At the DFT-r2SCAN level, the complex formed by a Mg substitutional on Ga and the Ga vacancy (Mg_Ga–V_Ga) in beta-Ga2O3 (on a 4-coordinated Ga (⟨Ga–O⟩ = 1.84 Å) and a 6-coordinated Ga (⟨Ga–O⟩ = 2.00 Å), M = 1 μB (q = +1) and 2 μB (q = 0), metastable structure at q = +1, 0) (remark: the same atoms are lower as another defect; may be a broken-symmetry spin state; one charge is never the lowest (negative U); the pair isn't bound at some charges; this method missed its lab check) shows a transition level above valence band (+1/0) of 0.27 eV and a transition level below conduction band (+1/0) of 2.75 eV.
According to r2SCAN+rVV10, a (0001) slab of GaN in the wurtzite structure between the IrO2 faces of shorted SrIrO3(001) electrodes (8 cation planes, cubic perovskite SrIrO3 electrodes strained to the film, single domain) (remark: not checked against measurements; an electrode reconstructed; an interface reacted; sensitive to spin) has an out-of-plane electric field in the film (negative if it opposes the polarization) of -1.0 MV/cm.
According to DFT-r2SCAN, a single interstitial Re atom in a-Ni50Zr50 (atom relaxed after insertion at the largest voids, unweighted mean over sites) (remark: not checked against measurements; a learned potential made the glass) has a solution energy (against bulk Re) of 0.45 eV.
According to ωB97M-V/SMD//B3LYP-D4, the third TS of H2PO4⁻-induced Si–N bond scission in aqueous Si(NH2)F2-N(SiH3)2 (a molecular model of silicon nitride) (3 further explicit waters, etchant at 1 mol/L, associative path; at this point: Si-O forms) has a Si-N Wiberg bond order (bond to the leaving group) of 0.72, an intrinsic atomic orbital charge on the central Si of 1.89 e, an intrinsic atomic orbital charge on the leaving N of -1.33 e and a Si-O Wiberg bond order (forming bond) of 0.05.
According to PBEsol ΔSCF on r2SCAN+rVV10 geometries, an F atom (bonded to C, and to Hf of the surface; one of 2 alike) of intact adsorbed CHF3 on bare, unpassivated (001) surface of the monoclinic polymorph of HfO2 (surface concentration Γ = 0.95 nm⁻²) (remark: its lab check passed, but had no case like this; the surface is metastable, as it has a lower form; a bond of the surface opens) has a core-level F 1s binding energy (from the vacuum level of the adsorbate-free surface, calibrated to one measured line) of 694.79 eV.
According to binary-encounter-Bethe (BEB) theory on G0W0 levels//ωB97X-D3(BJ), gaseous InMe2(OiPr) (name: isopropoxodimethylindium) (remark: not checked against measurements) has a total electron-impact ionization cross section at 10 eV of 0.171 Å², a total electron-impact ionization cross section at 12 eV of 0.906 Å², a total electron-impact ionization cross section at 15 eV of 3.04 Å², a total electron-impact ionization cross section at 20 eV of 7.90 Å², a total electron-impact ionization cross section at 30 eV of 14.8 Å² and a total electron-impact ionization cross section at 50 eV of 20.6 Å².
According to r2SCAN+rVV10 with HSE06 band edges, an Ag substitutional on Mo (Ag_Mo) in rhombohedral MoS2 (remark: less sure for a partly filled d or f shell; a charge may not be stable) has a transition level above valence band (+1/0) of 0.01 eV and a transition level below conduction band (+1/0) of 1.41 eV.
According to DFT-PBEsol, an isolated Ni atom on a WSe2 monolayer under 3% in-plane biaxial tensile strain (remark: the same calculation in r2SCAN+rVV10 missed its lab check on barriers; the adatom is metastable, as it's lower once it enters or rearranges the surface) has a hopping diffusion barrier in the easiest direction of 0.963 eV.
According to r2SCAN+rVV10 on rescaled rev-vdW-DF2 geometries, outward diffusion of O at the Si-terminated C49-TiSi2(021) surface (axes a < c < b, the most weakly bound atom of an adsorbed layer of 9.8 O atoms/nm² (8 per cell), with the others left on the surface, from its most stable site 2.37 to 4.73 Å deep to that up to 2.37 Å deep) (remark: not checked against measurements; the real surface would probably be partly covered by its own adatoms; the layer reconstructs the surface, and other reconstructions may be lower; a whole plane shifted sideways, so it may depend on the slab's size; not the effective barrier, as the route passes a lower minimum that would trap the atom) has an energy of the saddle point relative to the starting site (without zero-point energy) of 0.07 eV.
According to r2SCAN+rVV10, ZnO:Li,Al (4.17 and 4.17 cat%, respectively), layered hexagonal structure with the layers fixed flat (zero stress, one Zn44Li2Al2O48 special quasirandom structure (SQS)) (remark: the same calculation in HSE06 missed its lab check) has a computed band gap (counting any defect levels) of 1.42 eV.
At the r2SCAN on HSE06 geometries level, Ag on Zn's site next to Sn on Zn's site in wurtzite ZnO [P63mc] (charge +2, spin 1/2, about C1 symmetry, nucleus: Zn with 4 O at 1.96 to 1.98 Å, 3.47 Å from the atom with the most spin) shows a net spin on the atom (in its Voronoi cell) of 0.008 electrons.
According to DFT-r2SCAN, an O atom (bonded to 3 In; 3.41 Å from the defect) at an O vacancy (charge +2; the missing O was bonded to 3 In and 1 Ga; nearest metals In at 2.1 Å, Ga at 2.2 Å, In at 2.3 Å, In at 2.6 Å and Ga at 3.4 Å) in amorphous ternary oxide containing indium and gallium in a mole ratio of 1 to 1 (remark: not checked against measurements; a learned potential made the glass; without the cell's charged background, about 0.2 eV higher per unit of positive charge; with the core hole its sign may differ) has an initial-state O 1s binding-energy shift (relative to its element's mean in the defect-free film) of -0.17 eV and an initial-state O 1s binding-energy shift (relative to the same atom without the defect) of 0.09 eV.
According to DFT-r2SCAN, the Ar interstitial (Ar_i) in Ni3Si [Pm-3m, No. 221] (competing low-energy geometry, Ar_Si plus the kicked-out Si in an off-lattice position, Ar coordination: 10 Ni + 2 Si, d(Ar–nearest ideal Si site) = 0.53 Å) (remark: rough, from a coarse k-mesh) has a relaxation volume of 31.3 Å³.
According to r2SCAN+rVV10, the band of the Si-O stretch of O bonded to Al and Si (mixed with the bend of OH bonded to Al and Si; one mode per cell) at the reacting site after the step O-SiMe3* + AlMe2(OiPr) → O-AlMe(OiPr)* + SiMe4 (earlier: SiMe3(NMe2) binds at O-H and loses NMe2 as HNMe2) on (101) surface of α-cristobalite SiO2 with 4.9 Q³ silanols/nm² (computational cell 1.6 nm² in area) (remark: such values missed their lab check in r2SCAN+rVV10; the product may have lower forms) has a harmonic wavenumber of 1107 cm-1.
At the optB88-vdW//rev-vdW-DF2 level, the step in which adsorbed Rh(CH2CHCH2)3 and adsorbed H react to give adsorbed Rh(CH2CHCH2)2 and adsorbed CH3CHCH2 on Rh(111) (remark: the same calculation in rev-vdW-DF2 missed its lab check; the barrier may be far too high, as the path may not begin at the reactant's lowest pose; only an estimate, as no saddle converged) shows an activation barrier from the separately adsorbed reactants of 0.76 eV.
At the HSE06 at r2SCAN's lattice level, a P substitutional on Al (P_Al) in wurtzite AlN (q = -2, point group Cs) shows a mean distance from P to 2 N neighbours (for the defect's P) of 1.833 Å.
At the DFT-HSE06 level, a Co substitutional on Hf (Co_Hf) in hafnon (HfSiO4) (charge -1, spin 2, about C2v symmetry, nucleus: O with 1 Si at 1.62 Å, 1 Hf at 2.10 Å and 1 Co at 2.12 Å, 2.12 Å from the atom with the most spin, mean of 2 alike) shows a principal ¹⁷O hyperfine value (smallest in size) of -6.93 MHz, a principal ¹⁷O hyperfine value (middle in size) of -7.52 MHz, a principal ¹⁷O hyperfine value (largest in size) of -24.9 MHz and a core-polarization part of the isotropic ¹⁷O hyperfine coupling of 4.36 MHz.
At the PBE0-D3(BJ)/SMD//B3LYP-D4 level, the aqueous cleavage of the Si-C bond of SiF3-CH2F (a cluster model of a low-k film, as made or after a plasma) by OH⁻ (3 further explicit waters, etchant at 1 mol/L, associative path) (remark: this method missed its lab check) shows a Gibbs energy barrier at 25 °C (largest rise from the reactants or any minimum reached first) of 133.4 kJ/mol and a log10 of the Eyring rate per bond in s⁻¹ (25 °C, 1 mol/L of etchant) of -10.6.
At the DFT-PBEsol level, the band of the antisymmetric N-C stretch of CH3 bonded to N (mixed with the rock of CH3 bonded to N; the 2nd highest in wavenumber of 3 such; one mode per cell) at the reacting site after the step Ti(NMe2)4 → Ti(NMe2)3* + NMe2* on bare Ir(111) surface (computational cell 1.0 nm² in area) (remark: such values missed their lab check in r2SCAN+rVV10; the product may have lower forms) shows a harmonic wavenumber of 1123 cm-1.
According to LAK on r2SCAN geometries, an O atom (bonded to 3 In and 1 Zn; 3.31 Å from the defect) at an O vacancy (charge +2; the missing O was bonded to 2 In, 1 Ga and 1 Zn; nearest metals Ga at 2.1 Å, Zn at 2.4 Å, In at 2.4 Å, In at 2.7 Å and Ga at 3.0 Å) in amorphous In-Ga-Zn oxide (In:Ga:Zn = 2:1:2) (remark: such values missed their lab check; a learned potential made the glass; includes a lasting rearrangement of the glass; the sign means little, as η is near 1) has a quadrupole coupling C_Q of ¹⁷O of -1.46 MHz.
According to rev-vdW-DF2, the decomposition of chemisorbed or physisorbed HfBr2 to surface-bound HfBr and Br on Hf/N-terminated HfN(100) has a Hf-Br distance in the transition state (breaking bond) of 4.15 Å, a magnitude of the transition state's imaginary frequency (rigid slab) of 26 cm-1, a net Bader charge on the adsorbate in the transition state of -0.62 e and a zero-point correction to the forward barrier of -0.01 eV.
At the r2SCAN+rVV10 on rescaled rev-vdW-DF2 geometries level, the ScSi(010) slab with one Hf atom substituted at the Si site 2.1 Å below its Sc-terminated surface (lattice parameters c < a < b, Hf relaxed off-site) (remark: the same calculation in rev-vdW-DF2 missed its lab check on pure metals; a host atom moved far off its site) shows a substitution energy (Hf taken from solid Hf, Si returned to solid Si) of 3.30 eV.
According to DFT-r2SCAN, the complex formed by a substitutional C dopant and a substitutional N dopant (C_Ge–N_Ge) in diamond-cubic Ge [Fd-3m, No. 227] (at the measured lattice, charge -3, C1 symmetry, local vibrational mode: the highest of 5, mainly a stretch of C-N) has an isotope shift of the harmonic wavenumber (¹⁵N in place of ¹⁴N at the defect's N) of -28.1 cm-1 and an isotope shift of the harmonic wavenumber (¹³C in place of ¹²C at the defect's C) of -31.7 cm-1.
According to optB88-vdW on rev-vdW-DF2 geometries, an ordered monolayer of the thiol C10H5F17S (R-SH → RS* + ½ H2, R = 1H,1H,2H,2H-perfluorodecyl) on pristine Pd(111) (remark: not checked against measurements; r2SCAN+rVV10's magnetism here may be an artefact; a small difference, which magnifies errors) has a reaction energy per added molecule (on going from 2.54 to 3.05 per nm², negative if favourable) of -2.0 eV and a reaction energy per added molecule (on going from 3.05 to 3.81 per nm², negative if favourable) of -2.4 eV.
According to ωB97X-D3(BJ), the formation of Ti(GeH2Br)Br3 from TiBr4 and GeH2 via gas-phase insertion (remark: the bond is only partly broken in the product) has a reaction entropy at 298 K and 1 bar of -142.8 J/(mol K) and a zero-point contribution to the reaction enthalpy of 12.8 kJ/mol.
At the ωB97M-V/SMD//B3LYP-D4 with 12 explicit outer waters and a learned potential's vibrations level, the aqueous conversion of [Ir(C6H5N3)(OH)(H2O)4]²⁺ (octahedral, singlet, ligand bound by 1 ring N, protonated at ring N) to [Ir(C6H4N3)(H2O)5]²⁺ (octahedral, singlet, ligand bound by 1 ring N) (balanced by liquid water; ligand, in any protonation state: benzotriazole) (remark: not checked against measurements; unsure by about 10 kJ/mol) shows a standard Gibbs energy change at 25 °C of 9.0 kJ/mol.
According to ωB97M-V//ωB97X-D3(BJ), the gas-phase dissociative electron attachment e⁻ + Ti(NMe2)3(OSiH3) → Ti(NMe2)3⁻ + SiH3O (remark: not checked against measurements; a ground state's spin is unsure) has a thermochemical threshold energy at 0 K of 5.20 eV.
According to DFT-r2SCAN, a regular silicon-silicon bond with extra chlorine close to the interface between SiO2 and Si(001) (model 3) (Si side of interface 1, d = 1.6 Å) (remark: one site in one model; shallow levels aren't counted; the passivant doesn't stay bonded at the defect; the defect moves or rebonds away from this site; its depth differs with its charge) has a stable charge with the Fermi level at the VBM of Si of 0.00 e and a stable charge with the Fermi level at the CBM of Si of -1 e.
According to ωB97M-V//r2SCAN+rVV10, the reaction Ga* + F* + CH3OH(g) → Ga(OCH3)* + HF(g) at a top Ga atom (originally bonded to 3 N and 3 F) on GaN(0001) with 75 % F coverage relative to top-layer Ga (periodic surface cell, 1.40 nm² in area) (remark: not checked against measurements; the polar slab has an unscreened field) has a reaction energy of the ligand's uptake of -0.27 eV.
At the ωB97X-D3(BJ) level, the gas-phase reaction CoCp2 + Si(NH2)4 → Co(NH2)Cp + Si(NH2)3(cyclo[CHCHCHCHCH]) (second reactant: a molecular model of an amino group; surface modeled: silicon nitride) (remark: another of the model's groups binds in the highest saddle, which may lie too low) shows a transition-state entropy at 298 K and 1 bar (relative to the separated reactants, doublet path) of -187.5 J/(mol K) and a zero-point contribution to the transition-state enthalpy (relative to the separated reactants, doublet path) of 13.6 kJ/mol.
According to harmonic transition-state theory on optB88-vdW//rev-vdW-DF2, the reaction SiH4* → SiH3* + H* on Si-terminated IrSi(011) (axes b < a < c) precovered with 4.4 PF3 per nm² (slab area 1.57 × 10⁻¹⁴ cm² per cell) (remark: the same calculation in rev-vdW-DF2 missed its lab check on clean surfaces' barriers; an adsorbed state may be short-lived; the saddle is mainly another motion than the bond's breaking) has a log10 of the backward rate constant in s⁻¹ (300 °C, per site at unit coverages) of 8.5.
According to optB88-vdW//rev-vdW-DF2, the reaction AlH3(N(CH3)3)* → AlH3* + N(CH3)3* on Al/Ni-terminated NiAl(110) precovered with 3.2 PF3 per nm² (0.94 nm² cell) (remark: the same calculation in rev-vdW-DF2 missed its lab check on clean surfaces' barriers; no saddle was found on the path) has an energy of the proposed path's top above the adsorbed reactant of 1.03 eV and an energy of the proposed path's top relative to the gas-phase reactant of -1.02 eV.